Task: estimate the DFT-r2SCAN result for Sc3In2N5 (space group R-3m).
Answer: CBM effective mass 0.64 m₀

Q: What does r2SCAN+D3(BJ)-ATM give for Sc2ZnGeO6 (space group R3)?
A: The volume per atom is 10.7 Å^3/atom.

Q: What does DFT-HSE06 give for VRu2Si (space group #225) (5 GPa) (remark: not the ground state)?
A: The magnetic moment per atom is 0.25 μ_B/atom.

Q: What does MS0 give for Cd4STe3 (space group #25)?
A: The theoretical Eg^dir is 0.783 eV.

Q: What does PET-MAD-S 1.6 (machine-learned potential) give for K2MgGeS4 (space group I-42m)?
A: The bulk elastic modulus is 29 GPa.

Q: What does DFT (LDA) give for cubic zirconium oxide (space group #225)?
A: The theoretical energy band gap is 3.24 eV.
In experiments on ZrO2 (Fm-3m), the band gap is 5.8 eV (cubic fluorite, indirect).

Q: What does DFT-r2SCAN give for Zn2Al3GaO8 (space group R-3m)?
A: The frequency of the highest optical mode at Γ in the computed cell is 760.2 cm^-1 and the ΔE_mix vs. Fd-3m ZnGa2O4 and Fd-3m ZnAl2O4 is 5.583 meV atom⁻¹.

Task: estimate the r2SCAN+rVV10 result for CoNi5 (space group #123) (+1.6% uniaxial deformation along [110]).
Answer: magnetic moment per atom 0.93 μ_B/atom

Task: estimate the DFT-HSE06 result for Cs6OSe2 (space group #164) (with the lattice vectors of Cs6OPo2).
Answer: theoretical energy band gap 2.27 eV

Task: estimate the revM11 result for 1T-stannic selenide (uniaxially strained by +4.5% along [11-20], zero transverse strain).
Answer: theoretical energy band gap 5.06 eV
Experiment gives unstrained SnSe2 (trigonal, P-3m1) a band gap of 0.97 eV (indirect).

Task: estimate the GFN1-xTB (tight binding) result for SnGe (space group #53).
Answer: volume per atom 28.3 Å^3/atom

Q: What does DFT-r2SCAN give for ScNiCuZn (space group F-43m)?
A: The E_form is -0.32 eV/atom.

Task: estimate the PBEsol+D3(BJ) result for Sn2Pb3Si3 (space group Cmm2) (+1% biaxial strain in the (001) plane, other dimensions held).
Answer: electronic DOS in a window of about ±0.2 eV centered on the Fermi energy 0.173 states/eV per atom

Task: estimate the rev-vdW-DF2 result for VW2 (space group #139).
Answer: volume per atom 14.9 Å^3/atom

Q: What does HISS+SOC give for BaSrTe2O8 (space group #148)?
A: The volume per atom is 17.1 Å^3/atom.

Task: estimate the DFT-PBEsol result for magnesium orthostannate (Mg2SnO4) (space group #55).
Answer: lowest optical phonon frequency at Γ (imaginary shown as negative) 110.3 cm^-1, average κL at room temperature 9.333 W m⁻¹ K⁻¹ and κl,avg (300 K, no isotope scattering) 9.494 W m⁻¹ K⁻¹